NiTeSe (space group P3m1), +2% uniaxial strain along [0001], other dimensions held by DFT-PBEsol → mean nearest-neighbour (NN) spacing 2.460 Å, shortest Se–neighbor distance in the first coordination shell 2.423 Å, maximum distance from Se to its first-shell neighbors 2.423 Å
hexagonal PbPt by PET-OMAD-S (machine-learned potential) (remark: without LO-TO splitting) → ω_max(Γ) 155 cm^-1